First-principles data

amorphous MoN with one Mo atom replaced by Mg, site-averaged / RPBE on r2SCAN geometries (remark: not checked against measurements; a learned potential made the glass; other atoms move most in some hops; sites were chosen for an easy hop of the host's atom) / barrier to hop into a neighbouring Mo vacancy 0.40 eV
wurtzite GaN, calcium–vacancy defect pair (Ca$_\text{Ga}$–V$_\text{N}$), charge-state-specific ground-state geometry / DFT-HSE06 (remark: not checked against measurements) / change in formation energy at a hydrostatic volume change of -1.5% (charge +1, Fermi level at the valence band top) 204 meV / change in formation energy at a hydrostatic volume change of +1.5% (charge +1, Fermi level at the valence band top) -212 meV / change in formation energy at -2% biaxial strain in the (001) plane (charge +1, Fermi level at the valence band top) 497 meV / change in formation energy at +2% biaxial strain in the (001) plane (charge +1, Fermi level at the valence band top) -444 meV / change in formation energy at -1% strain under uniaxial stress along [100] in the most favourable orientation (charge +1, Fermi level at the valence band top) 109 meV / change in formation energy at +1% strain under uniaxial stress along [100] in the most favourable orientation (charge +1, Fermi level at the valence band top) -65 meV
zircon-type HfSiO$_{4}$, manganese dopant on a hafnium site, charge +1, spin 2, about Cs symmetry, nucleus: Hf with 8 O at 2.06 to 2.38 Å, 3.9 Å from the atom with the most spin / DD-PBE0 on HSE06 geometries (remark: the ground state is unsure) / net spin on the atom (in its Voronoi cell) -0.009 electrons
a regular Si-O bond near the interface of SiO2 on Si0.5Ge0.5(001) strained to Si, 0.8 Å into the amorphous SiO2 from interface 1, total charge 0, reaction: among the atoms of Si-O + H2O, a step that breaks O-H and forms Si-O, Si-O and O-H / DFT-r2SCAN (remark: one path at one site in one model; not checked against measurements) / energy of the initial state relative to the neutral site alone and H2O in the gas -0.28 eV / energy of the final state relative to the neutral site alone and H2O in the gas 1.07 eV